Crystal	Space group	Method	Result
In2Zr9Sc	P4/mmm	r2SCAN	R(450 nm) 53 %; R(550 nm) 56 %; R(633 nm) 61 %; R(650 nm) 61 %
Ni4YAs2	P42/mnm	r2SCAN	4d-projected local density of states at the Fermi level per eV per yttrium atom 0.53; 3d-projected local density of states at the Fermi level per eV per nickel atom 0.90; 4s-projected local density of states at the Fermi level per eV per arsenic atom 0.022; 4p-projected local density of states at the Fermi level per eV per arsenic atom 0.38
Tl5Pu3O12	P-62m	r2SCAN+U	absolute local spin moment on Pu including SOC 1.54 μ_B; net spin magnetic moment including spin–orbit interaction 4.67 μB per formula unit
RhScLaSi2	I-4m2	r2SCAN	Rh 4d orbital occupancy per atom 8.3; Rh 4d-band center vs. E_F (occupied states) -2.38 eV; Si 3p orbital occupancy per atom 3.0; Si 3p-band center vs. E_F (occupied states) -2.63 eV
Ir2AgS4	Fd-3m	r2SCAN	volume per atom 18.6 Å³/atom
FeMn2	Cmcm	r2SCAN	3d-projected local density of states at the Fermi level per eV per manganese atom 0.52; 3d-projected local density of states at the Fermi level per eV per iron atom 0.47
GaZn2Pt4Hf	P4/mmm	r2SCAN	R(450 nm) 48 %; R(550 nm) 50 %; R(633 nm) 52 %; R(650 nm) 52 %
Cr2CdRb3Cl9	P-3m1	r2SCAN+U+rVV10	Cr–Cl nearest-neighbor distance 2.47 angstrom; Cd–Cl nearest-neighbor distance 2.59 angstrom; Rb–Cl nearest-neighbor distance 3.53 angstrom
Nb4SnC2S	P-6m2	r2SCAN	Nb–C nearest-neighbor distance 2.19 angstrom; Nb–S nearest-neighbor distance 2.60 angstrom; Nb–Sn nearest-neighbor distance 3.01 angstrom
hexagonal Tb(OH)3	P63/m	r2SCAN	O-site V_zz 12.8 ×10²¹ V/m²; (V_xx − V_yy)/V_zz at the O site 0.05; abs(C_Q) for O 7.91 MHz; highest O NQR frequency 2.37 MHz; H-site V_zz 4.52 ×10²¹ V/m²; (V_xx − V_yy)/V_zz at the H site 0.01
RuThH3	Cmcm	r2SCAN	abs(C_Q) for Ru 66.7 MHz; highest Ru NQR frequency 19.8 MHz
Zn5PdTi2	I4/mmm	r2SCAN	3d-projected local density of states at the Fermi level per eV per titanium atom 0.75; 4d-projected local density of states at the Fermi level per eV per palladium atom 0.14; 3d-projected local density of states at the Fermi level per eV per zinc atom 0.009